Computed values

SevenNet-l3i5 (machine-learned potential) run on V2SnO6 (P-31m), (11-20) slab, film 4.9 angstroms in thickness finished: surface energy = 0.91 J m-2
PBEsol run on Fe3Co3Ni (I4mm) finished: density of states within about 0.2 eV of the Fermi energy = 0.977 states/eV per atom, spin polarization near the Fermi level = -44.57 %, polycrystalline shear modulus in the Voigt-Reuss-Hill approximation = 77.67 GPa, VRH Young's modulus = 207.3 GPa, c11 = 374.0 GPa, c12 = 82.06 GPa